Computed values

formula; space group; case; theory; remark; cell spin magnetic moment [μB]
Rb2MgMnF6 (rubidium magnesium manganese fluoride); Fm-3m, no. 225; substitutional indium impurity at the magnesium site, 1 of 4 replaced; r2SCAN meta-GGA; doubtful; 19